tetragonal Cd2CuGaSe4 (I-42m, No. 121) / evGW0@r2SCAN / calculated smallest valence-to-conduction band gap at the same k-point 0.808 eV
CsRbHCl (R3m), -0.8% biaxial strain in the (0001) plane / MS-PBEl / calculated smallest valence-to-conduction band gap at the same k-point 4.129 eV
monoclinic CaCd2Na2Te4 (C2/m, No. 12) / DD-PBE0 / calculated smallest valence-to-conduction band gap at the same k-point 2.077 eV
rhombohedral BaBi2Te4 (R-3m, No. 166) / LDA (VWN) / calculated smallest valence-to-conduction band gap at the same k-point 0.469 eV
Pb4STe3 (C2/m) / LDA / calculated smallest valence-to-conduction band gap at the same k-point 0.690 eV
trigonal Cl6CsPbTl (P312, No. 149) / mTASK / calculated smallest valence-to-conduction band gap at the same k-point 2.976 eV
cubic RhSnV (F-43m, No. 216) / HSE06 / calculated smallest valence-to-conduction band gap at the same k-point 1.696 eV
MgScNO (P4/mmm) / HSE06 / calculated smallest valence-to-conduction band gap at the same k-point 1.979 eV
monoclinic calcium stannate (C2/m, No. 12) / GW (G0W0@r2SCAN) / calculated smallest valence-to-conduction band gap at the same k-point 4.377 eV
PbCl4 (C2/c), at 1.5 GPa / GW (G0W0@HSE06) / calculated smallest valence-to-conduction band gap at the same k-point 3.901 eV
rhombohedral S5SeTi3 (R3, No. 146), at the lattice parameters of Hf3S5Se / rVV10 / calculated smallest valence-to-conduction band gap at the same k-point 0.260 eV
SnMgSe2 (P63mc) / DD-r2SCANH / calculated smallest valence-to-conduction band gap at the same k-point 2.391 eV
tetragonal ordered In0.2Al0.8P0.2Sb0.8 (I-4, No. 82) / BEEF-vdW / calculated smallest valence-to-conduction band gap at the same k-point 1.114 eV
RbSrCaO6I (R3), at 5 GPa / HLE16 / calculated smallest valence-to-conduction band gap at the same k-point 3.590 eV
monoclinic AlCs2ScTe4 (C2, No. 5) / LDA / calculated smallest valence-to-conduction band gap at the same k-point 1.831 eV
delafossite copper indium oxide (R-3m, No. 166), +0.75% [11-20] uniaxial strain / HSE06 / calculated smallest valence-to-conduction band gap at the same k-point 2.634 eV / energy difference ΔE with respect to the unstrained lattice 0.349 meV per atom / uniaxial stress (+ tensile, − compressive) 1.088 GPa
AlNbO4 (Cmmm) / HSE06 / calculated smallest valence-to-conduction band gap at the same k-point 2.924 eV / reciprocal of the direction-averaged inverse hole effective mass 1.608 m_0
Cu2AlBS4 (I-4), +1.6% biaxial strain in the (001) plane / HSE06 / calculated smallest valence-to-conduction band gap at the same k-point 2.941 eV / energy difference ΔE with respect to the unstrained lattice 2.978 meV per atom / mean in-plane stress (negative in compression) 1.780 GPa
monoclinic vanadium pentasulfide (P21/m, No. 11), (001) plane strained biaxially by -0.5% / TPSSh / calculated smallest valence-to-conduction band gap at the same k-point 0.288 eV
trigonal Hf2SSe5Zr (P3m1, No. 156) / HSE06 / calculated smallest valence-to-conduction band gap at the same k-point 1.687 eV
monoclinic BeSe4Zn3 (Pm, No. 6), (010) plane strained biaxially by +1.6% / HSE06 / calculated smallest valence-to-conduction band gap at the same k-point 2.697 eV
Na2Li2CaP2 (R-3m) / HSE06 / calculated smallest valence-to-conduction band gap at the same k-point 2.124 eV
BeHg3S2Se2 (Fmm2), +2% biaxial strain in the (001) plane, other dimensions held / r2SCANh / calculated smallest valence-to-conduction band gap at the same k-point 1.010 eV / energy difference ΔE with respect to the unstrained lattice 7.590 meV per atom / mean in-plane stress (negative in compression) 2.427 GPa
SiGe (Pmma) / HSE06 / calculated smallest valence-to-conduction band gap at the same k-point 1.192 eV